Task: estimate the DFT (PBE) result for a (001)-oriented Ta3Ge2Si4 surface in C222 (13.3 Å thick).
Answer: avg. NN distance r_NN 2.573 Å, film thickness measured between the outermost atomic centers 11.47 Å and shortest interatomic distance 2.513 Å

Task: estimate the DFT (PBE) result for a (100)-oriented NiFe4 surface in C2/m (17.5 Å thick).
Answer: avg. NN distance r_NN 2.433 Å, film thickness measured between the outermost atomic centers 16.18 Å and shortest interatomic distance 2.365 Å

Q: What does DFT (PBE) give for a (110)-oriented Cu2CoTi surface in Pmmm (4.3 Å thick)?
A: The avg. NN distance r_NN is 2.409 Å, the film thickness measured between the outermost atomic centers is 2.318 Å and the shortest interatomic distance is 2.342 Å.

Task: estimate the PBE+D3(BJ) result for a sheet of BiSb3Te6 in Pm (1 layer).
Answer: avg. NN distance r_NN 3.020 Å, thickness d from the bottommost to the topmost atom 7.476 Å, length of lattice vector a 4.261 Å and length of lattice vector b 7.401 Å

Task: estimate the DFT (PBE) result for a (10-10)-oriented AlZr2N surface in P6_3/mmc (14.1 Å thick).
Answer: avg. NN distance r_NN 2.409 Å, film thickness measured between the outermost atomic centers 12.64 Å and shortest interatomic distance 2.199 Å

Task: estimate the DFT (PBEsol) result for the (10-10) surface of TiCoSi in P-62m (5.2 Å film).
Answer: avg. NN distance r_NN 2.388 Å, film thickness measured between the outermost atomic centers 4.234 Å and shortest interatomic distance 2.305 Å

Q: What does DFT (PBEsol) give for a (111) film of W (≈7 Å thick, W → Ta substitution at the outermost W sites)?
A: The avg. NN distance r_NN is 2.631 Å, the thickness d from the bottommost to the topmost atom is 6.134 Å and the separation between a replacement atom and the closest atom in the rest of the thin film is 2.648 Å.

Q: What does DFT (PBE) give for a (10-10)-oriented PbS surface in P6_3mc (7.1 Å thick)?
A: The avg. NN distance r_NN is 2.767 Å, the film thickness measured between the outermost atomic centers is 5.790 Å and the shortest interatomic distance is 2.752 Å.